Computed values

## rhombohedral KBa$_{7}$Bi$_{3}$Te$_{3}$ (R3, no. 146), (01$\bar{1}$2) slab
r2SCAN+rVV10 results
remark: perhaps lowered by a distortion
surface energy: 0.56 J/m2

## rhombohedral CoAl$_{7}$O$_{12}$ (R$\bar{3}$, no. 148)
DFT (r2SCAN) results
net moment: 0.00 μB/atom

## Nd3CuO6 (P2/m)
hybrid DFT (HSE06) results
remark: 4f levels left out
theoretical least direct gap: 2.54 eV

## rhombohedral Na$_{8}$Bi$_{7}$SbO$_{24}$ (R3, no. 146)
hybrid DFT (HSE06) results
theoretical band gap: 2.84 eV

## monoclinic In$_{8}$Ge$_{7}$O$_{24}$(CO$_{4}$) (Cm, no. 8), (101) slab
DFT (r2SCAN) results
remark: may be polar
surface energy: 0.94 J/m2

## hexagonal W$_{3}$Sb$_{2}$O$_{12}$ (P6$_{3}$, no. 173)
r2SCAN+U+rVV10 results
net moment: 0.00 μB/atom

## trigonal NiCuAs$_{2}$ (P$\bar{3}$m1, no. 164), (01$\bar{1}$1) slab, spin polarization neglected
DFT (r2SCAN) results
work function: 4.94 eV

## orthorhombic Sr$_{2}$PdO$_{3}$ (Immm, no. 71)
DFT (r2SCAN) results
energy of formation: -2.28 eV/atom